Relaxed structures from a DFT study of these cases:
- HfCl4 adsorbed on a full inhibitor layer of imidazole (bound by imidazole → C3H3N2* + ½ H2; 4.4 per nm²) on bare Ru(0001)
- the reaction [C3H3N2]* + HfCl4 → Cl* + [C3H3N2]HfCl3* at a full inhibitor layer of imidazole (bound by imidazole → C3H3N2* + ½ H2; 4.4 per nm²) on bare Ru(0001)
- the reaction HfCl4 → HfCl3* + Cl* at a full inhibitor layer of imidazole (bound by imidazole → C3H3N2* + ½ H2; 4.4 per nm²) on bare Ru(0001)
- HfCl4 adsorbed on a full inhibitor layer of imidazole (bound by imidazole → C3H3N2* + ½ H2; 4.4 per nm²), less one molecule per cell, on bare Ru(0001)

They can include metastable forms and reference structures, such as a clean host or a free molecule. Learned potentials proposed many of the starting structures, and made any amorphous part.

A slab (C21Cl4H21HfN14Ru100), relaxed in r2SCAN+rVV10 with the first 50 atoms held:
161
Lattice="13.485 0 0 -6.7425 11.6784 0 0 0 27.5" pbc="T T F"
Ru 0 1.557 6
Ru 2.697 1.557 6
Ru 5.394 1.557 6
Ru 8.091 1.557 6
Ru 10.788 1.557 6
Ru -1.349 3.893 6
Ru 1.348 3.893 6
Ru 4.045 3.893 6
Ru 6.742 3.893 6
Ru 9.439 3.893 6
Ru -2.697 6.229 6
Ru 0 6.229 6
Ru 2.697 6.229 6
Ru 5.394 6.229 6
Ru 8.091 6.229 6
Ru -4.046 8.564 6
Ru -1.349 8.564 6
Ru 1.348 8.564 6
Ru 4.045 8.564 6
Ru 6.742 8.564 6
Ru -5.394 10.9 6
Ru -2.697 10.9 6
Ru 0 10.9 6
Ru 2.697 10.9 6
Ru 5.394 10.9 6
Ru 1.348 0.779 8.126
Ru 4.045 0.779 8.126
Ru 6.742 0.779 8.126
Ru 9.439 0.779 8.126
Ru 12.136 0.779 8.126
Ru 0 3.114 8.126
Ru 2.697 3.114 8.126
Ru 5.394 3.114 8.126
Ru 8.091 3.114 8.126
Ru 10.788 3.114 8.126
Ru -1.349 5.45 8.126
Ru 1.348 5.45 8.126
Ru 4.045 5.45 8.126
Ru 6.742 5.45 8.126
Ru 9.439 5.45 8.126
Ru -2.697 7.786 8.126
Ru 0 7.786 8.126
Ru 2.697 7.786 8.126
Ru 5.394 7.786 8.126
Ru 8.091 7.786 8.126
Ru -4.046 10.121 8.126
Ru -1.349 10.121 8.126
Ru 1.348 10.121 8.126
Ru 4.045 10.121 8.126
Ru 6.742 10.121 8.126
Ru 8.089 1.559 10.221
Ru 10.794 1.566 10.246
Ru 1.348 3.887 10.238
Ru 4.05 3.899 10.243
Ru 2.705 6.238 10.249
Ru 1.348 8.553 10.245
Ru 6.736 8.553 10.219
Ru -0.02 10.892 10.249
Ru 2.712 10.893 10.249
Ru 5.386 10.901 10.24
Ru 2.708 1.538 10.263
Ru 0.004 1.554 10.25
Ru 5.372 1.555 10.262
Ru -1.359 3.892 10.269
Ru 6.74 3.899 10.265
Ru 9.438 3.897 10.258
Ru -2.703 6.235 10.252
Ru 0.006 6.223 10.272
Ru 5.396 6.239 10.283
Ru 8.082 6.222 10.254
Ru -4.041 8.574 10.26
Ru -1.351 8.562 10.266
Ru 4.05 8.562 10.258
Ru -5.375 10.9 10.263
Ru -2.701 10.891 10.293
Ru 6.73 10.157 12.238
Ru 1.358 0.778 12.291
Ru 6.755 0.788 12.268
Ru 9.404 0.781 12.253
Ru 12.149 0.798 12.302
Ru -0.009 3.134 12.306
Ru 2.728 3.1 12.288
Ru 5.373 3.126 12.276
Ru 8.092 3.079 12.281
Ru 1.396 5.418 12.32
Ru 9.44 5.438 12.266
Ru -1.384 5.468 12.292
Ru 4.051 5.473 12.281
Ru -2.687 7.768 12.339
Ru 0.028 7.763 12.324
Ru 5.407 7.779 12.339
Ru 8.074 7.758 12.27
Ru -1.37 10.112 12.302
Ru 4.056 10.108 12.281
Ru 1.356 10.151 12.28
Ru 4.065 0.743 12.401
Ru 10.785 3.095 12.361
Ru 6.748 5.391 12.368
Ru 2.697 7.798 12.352
Ru -4.073 10.097 12.369
H 11.085 0.35 13.981
Cl 8.055 1.507 14.215
N -5.367 9.415 14.202
C 1.402 2.623 14.344
H -2.226 5.279 14.315
C 0.32 9.259 14.346
C 11.639 1.237 14.423
N 10.98 2.464 14.389
N 0.296 3.443 14.382
C 2.583 3.428 14.422
N 6.834 4.981 14.445
N -2.558 7.425 14.371
N 0.523 7.912 14.428
C 7.842 8.06 14.43
N 1.458 10.023 14.407
C 6.894 10.064 14.381
N 4.208 0.714 14.549
C 0.823 4.729 14.452
N 2.175 4.773 14.494
C 1.932 7.788 14.492
C 2.488 9.087 14.472
H 1.305 1.573 14.618
H -0.653 9.703 14.564
C 6.426 7.969 14.691
N 5.864 9.188 14.67
H 8.956 4.995 14.814
H 0.216 5.573 14.764
H 8.62 7.42 14.823
H 3.487 9.385 14.777
H 6.837 11.083 14.756
H 5.764 2.119 14.896
H 3.506 3.14 14.894
C -2.175 6.208 14.895
H 2.372 6.887 14.9
H 4.781 4.727 14.97
H 5.874 7.108 15.034
H -4.155 11.093 15.118
C 5.82 4.585 15.229
C 7.971 4.752 15.185
C 4.954 1.534 15.288
H -2.766 9.32 15.333
C 3.307 0.15 15.435
C -2.504 8.276 15.425
N 12.219 0.995 15.628
C 11.173 2.987 15.602
H 10.803 3.958 15.889
C -1.91 6.397 16.238
C 11.93 2.074 16.358
N 6.238 4.086 16.41
C 7.612 4.197 16.379
N 4.573 1.576 16.588
N -2.132 7.699 16.559
C 3.524 0.668 16.675
H -1.589 5.678 16.977
H 8.222 3.882 17.207
H -1.23 2.176 17.384
H 3.03 0.465 17.608
Cl 3.506 5 17.714
Hf 4.929 3.181 18.033
Cl 6.798 3.352 19.418
Cl 3.605 2.04 19.611

A slab (C21H21N14Ru100), relaxed in r2SCAN+rVV10 with the first 50 atoms held:
156
Lattice="13.485 0 0 -6.7425 11.6784 0 0 0 25" pbc="T T F"
Ru 0 1.557 6
Ru 2.697 1.557 6
Ru 5.394 1.557 6
Ru 8.091 1.557 6
Ru 10.788 1.557 6
Ru -1.349 3.893 6
Ru 1.348 3.893 6
Ru 4.045 3.893 6
Ru 6.742 3.893 6
Ru 9.439 3.893 6
Ru -2.697 6.229 6
Ru 0 6.229 6
Ru 2.697 6.229 6
Ru 5.394 6.229 6
Ru 8.091 6.229 6
Ru -4.046 8.564 6
Ru -1.349 8.564 6
Ru 1.348 8.564 6
Ru 4.045 8.564 6
Ru 6.742 8.564 6
Ru -5.394 10.9 6
Ru -2.697 10.9 6
Ru 0 10.9 6
Ru 2.697 10.9 6
Ru 5.394 10.9 6
Ru 1.348 0.779 8.126
Ru 4.045 0.779 8.126
Ru 6.742 0.779 8.126
Ru 9.439 0.779 8.126
Ru 12.136 0.779 8.126
Ru 0 3.114 8.126
Ru 2.697 3.114 8.126
Ru 5.394 3.114 8.126
Ru 8.091 3.114 8.126
Ru 10.788 3.114 8.126
Ru -1.349 5.45 8.126
Ru 1.348 5.45 8.126
Ru 4.045 5.45 8.126
Ru 6.742 5.45 8.126
Ru 9.439 5.45 8.126
Ru -2.697 7.786 8.126
Ru 0 7.786 8.126
Ru 2.697 7.786 8.126
Ru 5.394 7.786 8.126
Ru 8.091 7.786 8.126
Ru -4.046 10.121 8.126
Ru -1.349 10.121 8.126
Ru 1.348 10.121 8.126
Ru 4.045 10.121 8.126
Ru 6.742 10.121 8.126
Ru 0.003 1.554 10.246
Ru 10.787 1.564 10.246
Ru 1.346 3.888 10.237
Ru -2.692 6.237 10.246
Ru 2.702 6.23 10.248
Ru 8.086 6.229 10.242
Ru 1.349 8.561 10.25
Ru 6.735 8.554 10.215
Ru 5.388 10.897 10.236
Ru 2.694 1.549 10.251
Ru 5.384 1.561 10.262
Ru 8.094 1.554 10.263
Ru -1.358 3.887 10.272
Ru 4.053 3.896 10.252
Ru 6.743 3.892 10.257
Ru 9.439 3.884 10.259
Ru 0.007 6.221 10.278
Ru 5.386 6.247 10.276
Ru -4.039 8.577 10.26
Ru -1.349 8.563 10.273
Ru 4.051 8.561 10.252
Ru -5.374 10.9 10.26
Ru -2.705 10.895 10.282
Ru -0.009 10.897 10.252
Ru 2.701 10.903 10.257
Ru 9.445 5.449 12.249
Ru 6.73 10.14 12.232
Ru 4.042 0.746 12.334
Ru 1.354 0.773 12.294
Ru 6.729 0.759 12.309
Ru 9.427 0.778 12.276
Ru 12.153 0.784 12.286
Ru -0.001 3.128 12.308
Ru 2.739 3.076 12.288
Ru 5.396 3.136 12.288
Ru 8.08 3.119 12.321
Ru 10.773 3.069 12.347
Ru 1.374 5.41 12.306
Ru 6.746 5.412 12.306
Ru -1.372 5.466 12.308
Ru 4.039 5.474 12.285
Ru -2.685 7.76 12.335
Ru 0.04 7.76 12.329
Ru 2.704 7.79 12.343
Ru 8.088 7.755 12.267
Ru -1.378 10.11 12.293
Ru 4.046 10.104 12.271
Ru 1.361 10.157 12.296
Ru 5.409 7.793 12.355
Ru -4.069 10.101 12.38
H 11.076 0.223 13.87
H -2.326 5.072 14.114
H 6.53 1.48 14.174
N 6.802 4.634 14.225
N -5.345 9.351 14.213
N 4.579 0.518 14.318
N -2.517 7.245 14.334
C 11.558 1.134 14.383
N 10.85 2.337 14.358
C 1.458 2.498 14.359
N 0.412 3.395 14.386
H 8.9 4.152 14.434
N 0.585 7.871 14.437
C 7.949 7.985 14.439
C 2.559 9.036 14.442
C 0.386 9.218 14.369
C 6.864 9.917 14.351
N 1.531 9.978 14.398
C 2.692 3.206 14.489
C 1.041 4.636 14.468
C 1.995 7.737 14.478
C 5.92 0.658 14.614
H 1.279 1.442 14.58
N 2.393 4.566 14.561
N 5.886 8.957 14.619
H -0.577 9.662 14.61
C 7.879 3.851 14.65
C -2.037 5.987 14.671
C 6.543 7.788 14.668
H 3.561 9.323 14.748
H 0.491 5.526 14.755
H 8.762 7.379 14.811
H 6.741 10.911 14.777
H 3.619 2.818 14.888
H 2.438 6.846 14.901
C 5.778 4.262 15.029
H 4.798 4.719 14.955
H 6.061 6.882 15.001
C -2.352 7.984 15.447
H -3.722 11.246 15.429
C -2.686 11.549 15.395
H -2.62 9.028 15.483
N 12.12 0.883 15.586
C 11.012 2.844 15.59
C 7.419 3.107 15.746
N 6.252 0.169 15.806
H 10.609 3.798 15.889
N 6.12 3.368 15.967
C -1.631 6.058 16.001
C 11.79 1.946 16.332
H 7.968 2.398 16.347
C -1.65 11.356 16.302
N -1.84 7.305 16.475
H -1.229 5.272 16.622
H -1.697 10.89 17.276
H 12.108 2.043 17.361

A slab (C18Cl4H18HfN12Ru100), relaxed in r2SCAN+rVV10 with the first 50 atoms held:
153
Lattice="13.485 0 0 -6.7425 11.6784 0 0 0 25" pbc="T T F"
Ru 0 1.557 6
Ru 2.697 1.557 6
Ru 5.394 1.557 6
Ru 8.091 1.557 6
Ru 10.788 1.557 6
Ru -1.349 3.893 6
Ru 1.348 3.893 6
Ru 4.045 3.893 6
Ru 6.742 3.893 6
Ru 9.439 3.893 6
Ru -2.697 6.229 6
Ru 0 6.229 6
Ru 2.697 6.229 6
Ru 5.394 6.229 6
Ru 8.091 6.229 6
Ru -4.046 8.564 6
Ru -1.349 8.564 6
Ru 1.348 8.564 6
Ru 4.045 8.564 6
Ru 6.742 8.564 6
Ru -5.394 10.9 6
Ru -2.697 10.9 6
Ru 0 10.9 6
Ru 2.697 10.9 6
Ru 5.394 10.9 6
Ru 1.348 0.779 8.126
Ru 4.045 0.779 8.126
Ru 6.742 0.779 8.126
Ru 9.439 0.779 8.126
Ru 12.136 0.779 8.126
Ru 0 3.114 8.126
Ru 2.697 3.114 8.126
Ru 5.394 3.114 8.126
Ru 8.091 3.114 8.126
Ru 10.788 3.114 8.126
Ru -1.349 5.45 8.126
Ru 1.348 5.45 8.126
Ru 4.045 5.45 8.126
Ru 6.742 5.45 8.126
Ru 9.439 5.45 8.126
Ru -2.697 7.786 8.126
Ru 0 7.786 8.126
Ru 2.697 7.786 8.126
Ru 5.394 7.786 8.126
Ru 8.091 7.786 8.126
Ru -4.046 10.121 8.126
Ru -1.349 10.121 8.126
Ru 1.348 10.121 8.126
Ru 4.045 10.121 8.126
Ru 6.742 10.121 8.126
Ru 2.688 1.552 10.232
Ru 5.397 1.56 10.246
Ru 10.781 1.553 10.249
Ru 1.339 3.889 10.236
Ru 4.047 3.898 10.249
Ru 9.444 3.885 10.241
Ru 2.706 6.229 10.247
Ru 1.352 8.57 10.247
Ru 6.75 8.565 10.229
Ru 0.001 1.56 10.266
Ru 8.091 1.557 10.257
Ru -1.338 3.884 10.278
Ru 6.747 3.889 10.255
Ru -2.689 6.231 10.257
Ru 0.004 6.218 10.267
Ru 5.39 6.231 10.279
Ru 8.089 6.228 10.251
Ru -4.043 8.567 10.262
Ru -1.356 8.566 10.259
Ru 4.04 8.568 10.257
Ru -5.386 10.9 10.254
Ru -2.69 10.889 10.251
Ru -0.003 10.896 10.259
Ru 2.693 10.901 10.269
Ru 5.394 10.894 10.261
Ru 9.415 5.452 12.244
Ru 1.332 0.766 12.275
Ru 4.029 0.808 12.293
Ru 6.774 0.773 12.272
Ru 9.424 0.773 12.289
Ru 12.131 0.768 12.285
Ru 2.697 3.093 12.284
Ru 5.405 3.095 12.315
Ru 10.789 3.052 12.304
Ru -1.366 5.441 12.297
Ru 1.361 5.439 12.33
Ru 4.016 5.477 12.291
Ru 6.756 5.471 12.315
Ru -2.695 7.723 12.347
Ru 0.012 7.793 12.267
Ru 2.69 7.784 12.283
Ru 5.406 7.796 12.347
Ru 8.099 7.768 12.277
Ru -4.022 10.124 12.344
Ru -1.358 10.101 12.323
Ru 1.346 10.119 12.337
Ru 4.048 10.117 12.329
Ru 6.788 10.119 12.31
Ru 0.002 3.128 12.364
Ru 8.077 3.119 12.378
H 10.52 4.998 14.14
H 1.524 7.554 14.225
N -2.155 7.002 14.315
N 1.396 9.712 14.349
N 3.795 0.596 14.423
C 1.504 2.72 14.428
N 5.825 3.17 14.435
C 2.709 3.466 14.41
C 5.723 4.534 14.382
N 2.375 4.832 14.41
C 1.016 4.88 14.438
C 6.309 8.462 14.443
N 4.359 9.665 14.424
N 6.662 9.821 14.421
N -1.818 10.264 14.421
C 5.45 10.47 14.378
C -1.745 11.626 14.362
C 7.221 2.939 14.486
N 0.408 3.585 14.54
C 7.876 4.195 14.488
N 6.907 5.215 14.451
C 4.894 8.353 14.466
C -3.207 10.002 14.479
C -3.888 11.234 14.468
H 5.926 0.47 14.582
H 4.786 5.04 14.604
C -2.211 5.658 14.565
H 5.379 11.528 14.619
Cl 10.753 2.396 14.672
H 1.398 1.699 14.756
H 3.659 3.114 14.786
H 7.02 7.712 14.773
C 1.642 8.457 14.838
H -4.901 11.393 14.815
H 7.595 2.036 14.946
H 8.841 4.403 14.923
H 0.529 5.739 14.875
H 4.301 7.57 14.922
H -3.56 9.07 14.894
C -1.416 7.519 15.342
H -1.141 8.561 15.378
C 1.527 10.527 15.432
H 1.45 11.599 15.352
N -1.589 5.322 15.724
N 1.901 8.421 16.135
C -1.096 6.497 16.21
Hf -0.981 3.252 16.421
C 1.832 9.728 16.519
Cl -0.223 0.996 16.593
H -0.502 6.542 17.108
H 2.014 10.033 17.539
Cl 0.743 4.185 17.7
Cl 10.746 3.204 17.971

A slab (C18Cl4H18HfN12Ru100), relaxed in r2SCAN+rVV10 with the first 50 atoms held:
153
Lattice="13.485 0 0 -6.7425 11.6784 0 0 0 25" pbc="T T F"
Ru 0 1.557 6
Ru 2.697 1.557 6
Ru 5.394 1.557 6
Ru 8.091 1.557 6
Ru 10.788 1.557 6
Ru -1.349 3.893 6
Ru 1.348 3.893 6
Ru 4.045 3.893 6
Ru 6.742 3.893 6
Ru 9.439 3.893 6
Ru -2.697 6.229 6
Ru 0 6.229 6
Ru 2.697 6.229 6
Ru 5.394 6.229 6
Ru 8.091 6.229 6
Ru -4.046 8.564 6
Ru -1.349 8.564 6
Ru 1.348 8.564 6
Ru 4.045 8.564 6
Ru 6.742 8.564 6
Ru -5.394 10.9 6
Ru -2.697 10.9 6
Ru 0 10.9 6
Ru 2.697 10.9 6
Ru 5.394 10.9 6
Ru 1.348 0.779 8.126
Ru 4.045 0.779 8.126
Ru 6.742 0.779 8.126
Ru 9.439 0.779 8.126
Ru 12.136 0.779 8.126
Ru 0 3.114 8.126
Ru 2.697 3.114 8.126
Ru 5.394 3.114 8.126
Ru 8.091 3.114 8.126
Ru 10.788 3.114 8.126
Ru -1.349 5.45 8.126
Ru 1.348 5.45 8.126
Ru 4.045 5.45 8.126
Ru 6.742 5.45 8.126
Ru 9.439 5.45 8.126
Ru -2.697 7.786 8.126
Ru 0 7.786 8.126
Ru 2.697 7.786 8.126
Ru 5.394 7.786 8.126
Ru 8.091 7.786 8.126
Ru -4.046 10.121 8.126
Ru -1.349 10.121 8.126
Ru 1.348 10.121 8.126
Ru 4.045 10.121 8.126
Ru 6.742 10.121 8.126
Ru 2.702 1.565 10.246
Ru 5.386 1.574 10.244
Ru 8.099 1.551 10.245
Ru 1.346 3.892 10.248
Ru 4.05 3.906 10.247
Ru -4.04 8.559 10.237
Ru 1.356 8.575 10.244
Ru 6.748 8.561 10.24
Ru -5.392 10.902 10.247
Ru -2.686 10.904 10.249
Ru -0.003 1.562 10.26
Ru 10.792 1.563 10.265
Ru -1.341 3.882 10.283
Ru 6.751 3.891 10.254
Ru 9.452 3.884 10.272
Ru -2.696 6.226 10.253
Ru -0.005 6.225 10.257
Ru 2.71 6.236 10.261
Ru 5.398 6.229 10.262
Ru 8.085 6.219 10.255
Ru -1.356 8.574 10.252
Ru 4.041 8.561 10.267
Ru -0.011 10.89 10.255
Ru 2.696 10.902 10.257
Ru 5.39 10.894 10.261
Ru 1.346 0.767 12.266
Ru 4.047 0.796 12.309
Ru 6.746 0.777 12.261
Ru 9.455 0.753 12.278
Ru 12.137 0.771 12.297
Ru 2.714 3.125 12.306
Ru 8.132 3.067 12.316
Ru 5.394 3.183 12.344
Ru -1.367 5.448 12.28
Ru 9.436 5.431 12.303
Ru 1.351 5.466 12.293
Ru 4.08 5.472 12.291
Ru 6.744 5.462 12.288
Ru -2.704 7.724 12.309
Ru -0.006 7.793 12.257
Ru 2.68 7.801 12.319
Ru 8.083 7.763 12.267
Ru -4.038 10.105 12.29
Ru 1.336 10.129 12.317
Ru 4.047 10.123 12.332
Ru 6.791 10.122 12.3
Ru 0.055 3.071 12.355
Ru 10.806 3.081 12.369
Ru 5.426 7.775 12.39
Ru -1.38 10.096 12.361
H 6.511 1.148 14.135
C 6.797 2.228 14.067
H 1.37 7.441 14.083
H 8.972 5.958 14.346
N -2.646 7.056 14.295
N 1.362 9.626 14.315
N 3.986 0.447 14.432
C 0.385 4.297 14.434
C 2.556 4.455 14.394
N 1.405 5.227 14.407
N 4.411 9.763 14.416
N 6.714 9.932 14.43
C -3.624 9.995 14.435
C 5.501 10.576 14.359
C -3.933 11.386 14.357
C 8.082 2.61 14.511
N 0.787 3.004 14.488
C 2.205 3.08 14.454
N 5.871 3.186 14.503
C 4.952 8.455 14.488
C 6.365 8.575 14.477
N -2.216 9.885 14.537
C -1.78 11.149 14.532
H 1.85 0.165 14.602
C 1.724 8.331 14.633
H 5.426 11.643 14.586
H 8.871 1.91 14.725
H -0.624 4.589 14.7
H 3.516 4.9 14.652
C -3.497 6.103 14.741
H 7.086 7.855 14.849
H 2.817 2.294 14.878
Cl 11.062 2.744 14.863
H -4.244 9.226 14.871
H -0.776 11.354 14.869
H 4.361 7.684 14.962
H -0.821 7.81 15.135
C 6.626 4.055 15.214
C -1.632 7.108 15.217
N 7.927 3.741 15.315
C 1.594 10.336 15.439
H 1.483 11.408 15.49
H 6.205 4.922 15.706
N -3.083 5.555 15.895
N 2.129 8.198 15.901
C -1.906 6.194 16.2
C 2.055 9.447 16.408
Hf 9.551 3.764 16.94
H -1.35 5.956 17.09
H 2.337 9.67 17.426
Cl 8.797 1.57 17.485
Cl 8.123 5.103 18.21
Cl -2.006 3.682 18.284

A slab (C18Cl4H18HfN12Ru100), relaxed in r2SCAN+rVV10 with the first 50 atoms held:
153
Lattice="13.485 0 0 -6.7425 11.6784 0 0 0 25" pbc="T T F"
Ru 0 1.557 6
Ru 2.697 1.557 6
Ru 5.394 1.557 6
Ru 8.091 1.557 6
Ru 10.788 1.557 6
Ru -1.349 3.893 6
Ru 1.348 3.893 6
Ru 4.045 3.893 6
Ru 6.742 3.893 6
Ru 9.439 3.893 6
Ru -2.697 6.229 6
Ru 0 6.229 6
Ru 2.697 6.229 6
Ru 5.394 6.229 6
Ru 8.091 6.229 6
Ru -4.046 8.564 6
Ru -1.349 8.564 6
Ru 1.348 8.564 6
Ru 4.045 8.564 6
Ru 6.742 8.564 6
Ru -5.394 10.9 6
Ru -2.697 10.9 6
Ru 0 10.9 6
Ru 2.697 10.9 6
Ru 5.394 10.9 6
Ru 1.348 0.779 8.126
Ru 4.045 0.779 8.126
Ru 6.742 0.779 8.126
Ru 9.439 0.779 8.126
Ru 12.136 0.779 8.126
Ru 0 3.114 8.126
Ru 2.697 3.114 8.126
Ru 5.394 3.114 8.126
Ru 8.091 3.114 8.126
Ru 10.788 3.114 8.126
Ru -1.349 5.45 8.126
Ru 1.348 5.45 8.126
Ru 4.045 5.45 8.126
Ru 6.742 5.45 8.126
Ru 9.439 5.45 8.126
Ru -2.697 7.786 8.126
Ru 0 7.786 8.126
Ru 2.697 7.786 8.126
Ru 5.394 7.786 8.126
Ru 8.091 7.786 8.126
Ru -4.046 10.121 8.126
Ru -1.349 10.121 8.126
Ru 1.348 10.121 8.126
Ru 4.045 10.121 8.126
Ru 6.742 10.121 8.126
Ru 2.689 1.552 10.233
Ru 5.398 1.561 10.245
Ru 10.782 1.553 10.249
Ru 1.339 3.888 10.233
Ru 9.445 3.885 10.242
Ru 2.71 6.226 10.246
Ru 1.354 8.573 10.241
Ru 6.749 8.564 10.231
Ru -2.692 10.889 10.249
Ru 0 1.559 10.265
Ru 8.092 1.558 10.257
Ru -1.339 3.882 10.278
Ru 4.051 3.9 10.252
Ru 6.748 3.89 10.255
Ru -2.692 6.231 10.258
Ru 0.002 6.218 10.263
Ru 5.387 6.23 10.283
Ru 8.089 6.227 10.252
Ru -4.043 8.567 10.262
Ru -1.359 8.568 10.258
Ru 4.042 8.567 10.264
Ru -5.385 10.9 10.253
Ru -0.003 10.9 10.257
Ru 2.695 10.903 10.268
Ru 5.393 10.896 10.261
Ru 9.413 5.452 12.246
Ru 1.332 0.768 12.274
Ru 4.031 0.806 12.293
Ru 6.779 0.774 12.273
Ru 9.422 0.771 12.29
Ru 12.131 0.767 12.287
Ru 2.702 3.086 12.279
Ru 5.41 3.094 12.318
Ru 10.792 3.051 12.309
Ru -1.368 5.44 12.295
Ru 1.346 5.427 12.309
Ru 4.012 5.474 12.303
Ru 6.754 5.47 12.317
Ru -2.696 7.725 12.347
Ru 0.003 7.797 12.257
Ru 2.686 7.791 12.294
Ru 5.411 7.796 12.345
Ru 8.1 7.767 12.28
Ru -4.019 10.125 12.346
Ru -1.358 10.106 12.319
Ru 1.345 10.125 12.329
Ru 4.054 10.121 12.332
Ru 6.793 10.121 12.306
Ru 0.004 3.127 12.365
Ru 8.082 3.118 12.376
H 1.488 7.409 13.94
H 10.544 5.022 14.161
N -2.113 7.018 14.308
N 1.387 9.561 14.31
N 3.802 0.593 14.423
C 1.522 2.698 14.425
N 5.85 3.155 14.442
C 2.743 3.417 14.412
C 5.734 4.518 14.397
N 2.449 4.783 14.382
C 1.084 4.874 14.413
C 6.363 8.493 14.438
N 4.388 9.654 14.43
N 6.688 9.856 14.421
N -1.798 10.268 14.419
C 5.463 10.481 14.383
C -1.735 11.631 14.357
C 7.25 2.938 14.483
N 0.447 3.589 14.532
C 7.891 4.203 14.481
N 6.91 5.212 14.454
C 4.951 8.352 14.467
C -3.185 9.997 14.481
C -3.874 11.224 14.472
H 5.932 0.485 14.573
H 4.793 5.013 14.622
C -2.171 5.674 14.565
C 1.75 8.268 14.602
H 5.374 11.538 14.623
Cl 10.776 2.433 14.696
H 1.39 1.68 14.755
H 3.691 3.046 14.772
H 7.092 7.753 14.755
H -4.888 11.376 14.82
H 7.639 2.04 14.941
H 8.856 4.421 14.912
H 0.637 5.734 14.89
H 4.379 7.557 14.925
H -3.53 9.062 14.894
C -1.349 7.535 15.317
H -1.072 8.577 15.345
C 1.503 10.22 15.486
H 1.348 11.284 15.565
N -1.523 5.341 15.71
N 2.048 8.068 15.885
C -1.016 6.514 16.181
Hf -0.931 3.277 16.418
C 1.901 9.294 16.445
Cl -0.226 1.005 16.615
H -0.406 6.556 17.069
H 2.093 9.464 17.494
Cl 0.829 4.188 17.668
Cl 10.828 3.324 18.005

A slab (C18H18N12Ru100), relaxed in r2SCAN+rVV10 with the first 50 atoms held:
148
Lattice="13.485 0 0 -6.7425 11.6784 0 0 0 25" pbc="T T F"
Ru 0 1.557 6
Ru 2.697 1.557 6
Ru 5.394 1.557 6
Ru 8.091 1.557 6
Ru 10.788 1.557 6
Ru -1.349 3.893 6
Ru 1.348 3.893 6
Ru 4.045 3.893 6
Ru 6.742 3.893 6
Ru 9.439 3.893 6
Ru -2.697 6.229 6
Ru 0 6.229 6
Ru 2.697 6.229 6
Ru 5.394 6.229 6
Ru 8.091 6.229 6
Ru -4.046 8.564 6
Ru -1.349 8.564 6
Ru 1.348 8.564 6
Ru 4.045 8.564 6
Ru 6.742 8.564 6
Ru -5.394 10.9 6
Ru -2.697 10.9 6
Ru 0 10.9 6
Ru 2.697 10.9 6
Ru 5.394 10.9 6
Ru 1.348 0.779 8.126
Ru 4.045 0.779 8.126
Ru 6.742 0.779 8.126
Ru 9.439 0.779 8.126
Ru 12.136 0.779 8.126
Ru 0 3.114 8.126
Ru 2.697 3.114 8.126
Ru 5.394 3.114 8.126
Ru 8.091 3.114 8.126
Ru 10.788 3.114 8.126
Ru -1.349 5.45 8.126
Ru 1.348 5.45 8.126
Ru 4.045 5.45 8.126
Ru 6.742 5.45 8.126
Ru 9.439 5.45 8.126
Ru -2.697 7.786 8.126
Ru 0 7.786 8.126
Ru 2.697 7.786 8.126
Ru 5.394 7.786 8.126
Ru 8.091 7.786 8.126
Ru -4.046 10.121 8.126
Ru -1.349 10.121 8.126
Ru 1.348 10.121 8.126
Ru 4.045 10.121 8.126
Ru 6.742 10.121 8.126
Ru 2.695 1.563 10.239
Ru -2.691 6.23 10.246
Ru 8.092 6.224 10.247
Ru -4.039 8.567 10.246
Ru 1.357 8.571 10.242
Ru 6.751 8.565 10.233
Ru 0.001 1.551 10.252
Ru 5.397 1.561 10.251
Ru 8.094 1.553 10.259
Ru 10.782 1.556 10.254
Ru -1.352 3.89 10.26
Ru 1.347 3.891 10.253
Ru 4.04 3.893 10.255
Ru 6.748 3.892 10.253
Ru 9.434 3.872 10.262
Ru 0.004 6.224 10.26
Ru 2.704 6.228 10.265
Ru 5.4 6.234 10.269
Ru -1.344 8.575 10.252
Ru 4.042 8.567 10.254
Ru -5.386 10.901 10.251
Ru -2.689 10.899 10.252
Ru -0.001 10.899 10.261
Ru 2.698 10.902 10.258
Ru 5.394 10.892 10.257
Ru 1.339 0.767 12.264
Ru 4.03 0.809 12.303
Ru 6.781 0.771 12.279
Ru 9.446 0.795 12.297
Ru 12.115 0.785 12.291
Ru -0.036 3.068 12.31
Ru 5.372 3.102 12.309
Ru 10.77 3.055 12.293
Ru 9.494 5.429 12.293
Ru -1.37 5.451 12.282
Ru 1.376 5.462 12.323
Ru 4.054 5.475 12.28
Ru 6.787 5.461 12.321
Ru -2.669 7.746 12.302
Ru 0.021 7.796 12.267
Ru 2.695 7.777 12.285
Ru 8.087 7.791 12.262
Ru -4.023 10.114 12.331
Ru -1.36 10.095 12.331
Ru 1.356 10.125 12.332
Ru 4.042 10.129 12.33
Ru 6.792 10.119 12.309
Ru 2.663 3.128 12.359
Ru 8.096 3.1 12.402
Ru 5.415 7.798 12.365
H 9.094 6.019 14.147
C 5.716 4.616 14.339
N -2.522 7.066 14.281
N 3.87 0.526 14.422
N 0.226 3.106 14.427
N 5.594 3.247 14.42
C 0.226 4.477 14.35
N 1.462 5.064 14.433
H 1.343 7.611 14.36
N 1.387 9.784 14.352
N 4.37 9.768 14.424
N 6.682 9.788 14.432
C 5.514 10.507 14.377
C -3.88 11.233 14.448
C -1.718 11.461 14.397
C 1.588 2.778 14.473
C 6.92 2.813 14.511
C 7.786 3.925 14.532
C 2.352 3.966 14.483
N 6.987 5.097 14.454
H 4.864 5.27 14.538
C -3.324 5.956 14.488
C 4.826 8.431 14.474
C 6.246 8.444 14.459
C -3.292 9.954 14.481
N -1.885 10.113 14.456
H 5.99 0.223 14.619
H -0.674 5.038 14.594
H 5.502 11.573 14.608
H 6.905 7.667 14.831
H -4.893 11.465 14.753
H 1.913 1.823 14.853
H 7.142 1.827 14.887
H 3.325 4.063 14.937
H 4.174 7.687 14.913
C 1.464 8.541 14.924
H -3.722 9.053 14.888
H 8.76 3.977 15.003
H 8.356 0.037 15.238
C -1.702 7.115 15.358
C 1.544 10.65 15.393
H -0.943 7.872 15.473
N -3.057 5.327 15.645
C -2.047 6.043 16.185
N 1.64 8.567 16.236
C 1.692 9.895 16.54
H -1.604 5.778 17.133
H 1.839 10.237 17.553
